{"formula": "Si", "case": "Caᵢ center, net spin moment: 0 μB for charge +2, 1 μB for charge +1", "xc": "DFT-HSE06", "remark": "such barriers missed their lab check, and real ones can be far lower", "Marcus electron-capture barrier, q = +2 [eV]": 0.63}
{"formula": "monoclinic HfO₂", "sg": "#14", "case": "P_{O} center, O site surrounded by 3 Hf atoms averaging 2.08 Å away, m_tot(q = +1) = 0 μB, m_tot(q = 0) = 1 μB", "xc": "HISS", "remark": "it has rearranged away from the named sites; a lower electronic state was found; one charge is never the lowest (negative U); other motions may carry the capture; the carrier changes its orbital on the way; the host also self-traps holes; such barriers missed their lab check, and real ones can be far lower", "non-radiative hole-capture barrier by Marcus theory, starting from charge state 0 [eV]": 0.54}